{"formula": "CeSn", "sg": "P6₃/mmc", "case": "(101̄0) surface, 11.3 Å film", "xc": "DFT (r2SCAN)", "surface energy [J/m2]": 0.66}
{"formula": "Ca3MnNiO6", "sg": "R-3c", "case": "neutral Mn vacancy, 44-atom cell, from the pure elements", "xc": "DFT (r2SCAN)", "remark": "not the ground state", "formation energy [eV]": 9.40}
{"formula": "MgCd₅Y₈Ag₂", "sg": "I4/mmm", "xc": "PET-MAD-S 1.6 (machine-learned potential)", "shear modulus (Hill average) [GPa]": 29.48, "Young's modulus (Hill average) [GPa]": 75.93, "highest zone-centre vibration of the computed cell [cm⁻¹]": 225.2, "energy of mixing from Mg3Y4Ag and Cd3Y4Ag in the P4/mmm structure [meV/atom]": 0.532, "Poisson's ratio (Hill average)": 0.288, "longitudinal speed of sound in a polycrystal [km/s]": 4.020}
{"formula": "Ta₆Fe₇ μ phase", "xc": "PET-OMat-S (machine-learned potential)", "volume [Å³/atom]": 14.0}
{"formula": "BaMg₂AuZn", "sg": "I4mm", "xc": "LAK", "density of states within about 0.4 eV of the Fermi level [states/eV per atom]": 0.605}
{"formula": "LaSbO₄", "sg": "I4₁/a", "xc": "MACE-MPA-0 (machine-learned potential)", "lowest optical phonon at the zone centre (negative if imaginary) [cm⁻¹]": 67.66}
{"formula": "Ca2CdI6", "sg": "P-31m", "xc": "r2SCAN+rVV10", "remark": "doubtful", "mean electron effective mass [m_e]": 0.44}
{"formula": "YScB₄", "sg": "P6/mmm", "case": "Ca dopant on an Y site (Ca_Y), 1 in 9", "xc": "vdW-DF3-opt2", "substitution energy [eV]": 1.28}
{"formula": "HfTa₂MoC₄", "sg": "C2/m", "xc": "DFT (r2SCAN)", "formation energy [eV/atom]": -0.65}
{"formula": "MgZn3O4", "sg": "P21/m", "case": "N substituting for O (next to 3 Mg and 3 Zn), 1 in 16", "xc": "mBJ", "net spin moment of the cell [μB]": 1, "largest spin moment on one atom [μB]": 0.516}
{"formula": "MnIn2S2Se2", "sg": "C2", "xc": "LC-ωPBE", "calculated widest gap near the Fermi level [eV]": 6.634, "calculated gap between filled and empty levels [eV]": 6.634, "largest spin moment on one atom [μB]": 4.469}
{"formula": "Fe5Si", "sg": "Cmmm", "case": "(010) surface, 5.9 Å film", "xc": "HSEsol", "density of states within about 0.2 eV of the Fermi level [states/eV per atom]": 0.329, "spin polarisation near the Fermi level [%]": -26.34, "largest spin moment on one atom [μB]": 3.099}